Computed values

LDA gives Zr2HgCdS6 in R32 (+0.8% biaxial strain in the (0001) plane) an electron effective mass of 0.38 m_0. rev-vdW-DF2 gives PbGe in F-43m a density of states within about 0.2 eV of the Fermi energy of 0.186 states/eV per atom and a mean Fermi speed of 7.984 10⁵ m/s. PBEsol gives TiSrO3 in Amm2 an E − E(P4mm) of 0.05 meV atom⁻¹. rev-vdW-DF2 gives SnGeSe2 in Pmc21 a m_h* (harmonic average over directions) of 0.348 m_0. r2SCAN gives a 2D slab of Zr2PtHfTe8 (remark: doubtful: it includes the strain energy of another functional's geometry) an E_f of -0.78 eV atom⁻¹. PBE+D3(BJ) gives In2SeS in P-6m2 (+1% biaxial strain in the (0001) plane) (remark: without LO-TO splitting) a top zone-centre optical mode of 268 1/cm. r2SCAN+rVV10 predicts that As in Pm-3m (remark: doubtful) has a density of states within about 0.2 eV of the Fermi energy of 0.397 states/eV per atom. SevenNet-0 (machine-learned potential) gives Pt2NiCu9 in P4/mmm (-2% biaxial strain in the (110) plane) an E_strained − E_unstrained of 7.435 meV atom⁻¹ and a mean in-plane stress (negative in compression) of -4.805 GPa. PBEsol predicts that Al2PAs in R3m (+3.6% shear strain between [0001] and [1-100]) has a lowest q = 0 optical phonon frequency ν_opt (minus sign if imaginary) of 83.29 1/cm and an orientationally averaged electronic relative permittivity ε_r,∞ of 8.928. HSE06@PBE predicts that Cs2FBr in P4/mmm has a computed band-gap energy of 5.78 eV. GLLB-SC gives Ga2BP3 in Imm2 (at 5 GPa) an electron effective mass of 0.34 m_0. PBEsol predicts that MgSiAs2 in I-42d (on the lattice of MgSiP2) has a lowest q = 0 optical phonon frequency ν_opt (minus sign if imaginary) of 34.13 1/cm. GW (G0W0 from LDA) gives CuAu-ordered GaAlAs2 in P-4m2 (-1% biaxial strain in the (001) plane) a computed band-gap energy of 1.35 eV. PBEsol+D3 predicts that Na3As-type Rb3As (+2% biaxial strain in the (0001) plane) has an E_strained − E_unstrained of 2.489 meV atom⁻¹ and a mean in-plane stress (negative in compression) of 0.573 GPa. PBE gives NiCuV in Imm2 a ρ_calc of 8.065 g/cc, a mean nearest-neighbour distance of 2.523 Å, an a of 2.543 Å, a b of 3.672 Å, a c-axis lattice parameter of 7.637 Å and an average Cu-site bond length (12 nearest neighbors) of 2.563 Å. PBEsol gives ZrCu in Cm (-1.2% biaxial strain in the (100) plane) a density of states within about 0.2 eV of the Fermi energy of 0.986 states/eV per atom, an E_strained − E_unstrained of 1.495 meV atom⁻¹ and a mean in-plane stress (negative in compression) of -1.211 GPa.